When V₂WO₈ (space group P1) (Cm ordering, 50% unlike pairs) is calculated with PET-OMat-S (machine-learned potential), the energy relative to the Cm order with 20% unlike pairs is 38.05 meV/atom.